Simulation summary

According to rigid-ion Morse (force field), Ba2TiSnO6 in P4/mmm (+1% biaxial strain in the (001) plane) has an energy relative to the unstrained cell of 2.059 meV/atom and a mean in-plane stress, positive in tension of 2.420 GPa.
At the PET-OMat-S (machine-learned potential) level, Ge1 Ni4 Si3 in R3 shows an elastic constant C44 of 25.14 GPa.
According to DFT (PBEsol), MnFeAlAs in P21 (-1% uniaxial strain along [100]) has a longest distance from Mn to its first shell of neighbours of 3.021 Å and a mean transverse strain of 0.258 %.
According to r²SCAN+rVV10, Cr1 Re1 S6 in P4/m has a volume of 19.2 Å³/atom.
In the lab, HgIn2Te4 (I-4) shows a band gap of 0.86 eV (defect chalcopyrite, 298 K, structure assignment uncertain). According to PBEsol0, HgIn2Te4 in I-4 has a calculated band gap of 1.73 eV.
According to PET-OMat-S (machine-learned potential), Al2 In1 N5 Sc2 in Immm (+3% uniaxial strain parallel to [100]) has a volume of 10.9 Å³/atom.
According to DFT (PBEsol), Ir2 Mg1 O4 in Fd$\bar{3}$m ((001)-plane biaxial strain: +3%, cell clamped out of plane) has a mean distance to the nearest neighbour of 2.095 Å, a shortest distance from O to its first shell of neighbours of 2.091 Å and a longest distance from O to its first shell of neighbours of 2.121 Å.
According to DFT (PBE), Mo1 Te8 Zr1 in P422 has a density of states within about 0.2 eV of the Fermi level of 0.323 states/eV per atom.
According to HSE06@PBE, a freestanding sheet of Bi1 Cl4 Li1 has an electron affinity of 4.21 eV.
According to PET-OMat-S+D3(BJ) (machine-learned potential), CsScCl4 in P42/nmc has a volume of 37.1 Å³/atom.
At the DFT (PBEsol) level, NbMoRuCo in Pmmm (-1.2% biaxial strain in the (001) plane) shows a volume of 13.9 Å³/atom.
According to PBEsol+D3, Se1 Te1 Zn2 in P3m1 has a lowest optical phonon at the zone centre (negative if imaginary) of 41.30 cm⁻¹.
According to PBE+D3(BJ), Ge1 O8 Sn3 in P2/m has a mean distance from the O site to its 3 nearest neighbours of 2.076 Å.
At the DFT (PBE) level, B1 Hf9 Mn4 in P6$_3$/mmc shows a volume of 17.4 Å³/atom.
According to GFN1-xTB (tight binding), a freestanding sheet of Nb1 Se4 W1 (remark: doubtful: it relaxed to a cell whose proportions differ from the given one's by over 8%) has a density of states within about 0.2 eV of the Fermi level of 0.303 states/eV per atom.
At the mBJ level, Ge2SnN4 in R3m (remark: doubtful) shows a hole mass (harmonic mean over directions) of 1.264 m_e.